Calculated properties

the gas-phase dissociative ionization e⁻ + TaCl2(OEt) → TaCl2 + OEt⁺ (rearranged) + 2 e⁻ was studied in ωB97M-V//ωB97X-D3(BJ) (remark: not checked against measurements; spin-contaminated; a ground state's spin is unsure), where its thermodynamic threshold (T = 0 K) equals 11.43 eV.

the gas-phase dissociative electron attachment e⁻ + MoCpH → MoH + Cp⁻ was studied in B2GP-PLYP-D3(BJ)//ωB97X-D3(BJ) (remark: not checked against measurements; a ground state's spin is unsure), where its thermodynamic threshold (T = 0 K) equals 1.51 eV.

Within r2SCAN-D4//ωB97X-D3(BJ), the gas-phase ion-pair formation e⁻ + GeMe3Br → GeMe3⁺ + Br⁻ + e⁻ (remark: not checked against measurements) is found to have a thermodynamic threshold (T = 0 K) of 6.89 eV.

the gas-phase electron-impact dissociative ionization e + BCl₃(OH₂) → BCl₂(OH₂)⁺ + Cl + 2e was studied in PBE0-D3(BJ)//ωB97X-D3(BJ) (remark: not checked against measurements), where its thermodynamic threshold (T = 0 K) equals 10.62 eV.

Within CCSD(T)//ωB97X-D3(BJ), the gas-phase ion-pair formation e⁻ + GeMe2Et → GeMeEt⁺ + CH3⁻ + e⁻ (remark: not checked against measurements) is found to have a thermodynamic threshold (T = 0 K) of 9.82 eV.

the gas-phase dissociative ionization e⁻ + GaH(OMe) → GaH + OCH3⁺ (rearranged) + 2 e⁻ was studied in CCSD(T)//ωB97X-D3(BJ) (remark: not checked against measurements), where its thermodynamic threshold (T = 0 K) equals 9.50 eV.

dissociative electron attachment to gas-phase SbOCl yielding Cl⁻ and SbO was studied in r2SCAN-D4//ωB97X-D3(BJ) (remark: not checked against measurements), where its thermodynamic threshold (T = 0 K) equals -0.08 eV.

Within r2SCAN-D4//ωB97X-D3(BJ), the gas-phase dissociative electron attachment e⁻ + InMe2(Me-amd) → InMe(Me-amd)⁻ + CH3 (Me-amd: N,N'-dimethylacetamidinato) (remark: not checked against measurements) is found to have a thermodynamic threshold (T = 0 K) of 1.32 eV.

Within B2GP-PLYP-D3(BJ)//ωB97X-D3(BJ), the gas-phase electron-impact dissociative ionization e + YCl₂I → YClI⁺ + Cl + 2e (remark: not checked against measurements) is found to have a thermodynamic threshold (T = 0 K) of 11.75 eV.

Within ωB97M-V//ωB97X-D3(BJ), the gas-phase ion-pair formation e⁻ + GaH3(NHMe2) → GaH3⁻ + HNMe2⁺ + e⁻ (remark: not checked against measurements) is found to have a thermodynamic threshold (T = 0 K) of 8.97 eV.

Within ωB97M-V//ωB97X-D3(BJ), the gas-phase electron-impact dissociative ionization e + InCl(NH₃) → In(NH₃)⁺ + Cl + 2e (remark: not checked against measurements) is found to have a thermodynamic threshold (T = 0 K) of 9.49 eV.

Within B2GP-PLYP-D3(BJ)//ωB97X-D3(BJ), the gas-phase dissociative ionization e⁻ + AlPhCl → AlPh + Cl⁺ + 2 e⁻ (remark: not checked against measurements) is found to have a thermodynamic threshold (T = 0 K) of 16.49 eV.